Calculated properties

Crystal  Symmetry  System  Functional  Remark  Result
Zr3Ga  I-4  no spin  DFT (r2SCAN)  -  formation energy per atom -0.4 eV atom⁻¹
BeZnS2  R3m  arsenic substituting for sulfur  the study of a defect (r²SCAN, against HSE06's band edges, with one trapped carrier's self-interaction removed)  -  defect formation energy for a midgap Fermi level, minimized over the allowed atomic chemical potentials 0.60 eV; ΔHf of the defect at EF = E_VBM + Eg/2 on its energetically preferred site, in its most favorable growth limit 0.60 eV
CoMn8Sr8Na7H48  P1  -  DFT (r2SCAN)  -  formation energy per atom -0.3 eV atom⁻¹
AuLa5Te4  I4/m  (001) face  r²SCAN+rVV10  -  surface energy 0.7 J m-2
Fe14Sr14O39  P1  -  r²SCAN+U  the magnetic order is undecided  site magnetic moment (max.) 3.81 Bohr magnetons; magnetic polarization J 0.22 T; unsigned degree of spin polarisation at EF 43 %; lowest energy among non-FM spin configurations, referenced to FM -40 meV per magnetic atom
Pt2Al3  P-3m1  -  r²SCAN+rVV10  -  shear modulus 87 GPa; Young's modulus 223 GPa
Sn12Au4Ba  Im-3  -  DFT (r2SCAN)  -  density 8.64 g/cm³; formation energy with respect to competing phases -6 meV per atom; cohesive energy (E_coh) 3.46 eV atom⁻¹; electronic DOS g(EF) 0.33 per eV per atom
Sr4Ga3Ge  Pmm2  -  r²SCAN+rVV10  -  density 4.36 g/cm³; formation energy with respect to competing phases 41 meV per atom; cohesive energy (E_coh) 3.18 eV atom⁻¹; electronic DOS g(EF) 0.70 per eV per atom